Calculated properties

a-InGaZnO4 obtained at a quenching rate of 3 K ps⁻¹, Zn atom (bonded to 4 O; 3.95 Å from the defect) at an O vacancy (charge 0; the missing O was bonded to 2 In, 1 Ga and 1 Zn; nearest metals Zn at 1.5 Å, In at 1.9 Å, Ga at 2.1 Å, In at 3.0 Å and Ga at 3.6 Å) / r²SCAN (remark: such values missed their lab check; a learned potential made the glass; includes a lasting rearrangement of the glass) / quadrupole coupling C_Q of ⁶⁷Zn: -25.1 MHz / field-gradient asymmetry η: 0.86